DFT results

YPtAl (P6̄2m) by DFT-PBEsol => C44 59.84 GPa, Hill-averaged Poisson ratio 0.350, polycrystalline longitudinal sound velocity 4.393 km s⁻¹, v_t (polycrystal) 2.109 km s⁻¹, Debye temperature Θ_D from the average sound velocity 263.5 K